First-principles data

According to transition-state theory on ωB97M-V//r2SCAN+rVV10, the reaction O-H* + ZrCl4 → O-ZrCl3* + HCl at a full inhibitor layer of (dimethylamino)trimethylsilane (bound by SiMe3(NMe2) + H* → SiC3H9* + C2H7N; 2.8 per nm²), less one molecule per cell, on a-SiO<sub>2</sub> slab with 4.1 surface OH per nm² (at a gas pressure of 10 Pa, in a 1.45 nm² simulation cell) (remark: not checked against measurements; one patch of a glass that a learned potential made; the slab has a lower form; with estimated vibrations) has an Arrhenius activation energy at 250 °C, relative to the adsorbed state of 0.81 eV, a common logarithm of the forward reaction rate coefficient (per second, from the adsorbed state) at 250 °C of 5.3, a log10(k<sub>rev</sub>/s⁻¹) at 250 °C of 9.9, an Arrhenius activation energy for desorption of the gaseous product at 250 °C of 0.38 eV, a log10 of the rate coefficient for desorption of the gaseous product in s⁻¹ at 250 °C of 11.9 and a log10 of the reactive uptake coefficient at 250 °C of -1.7.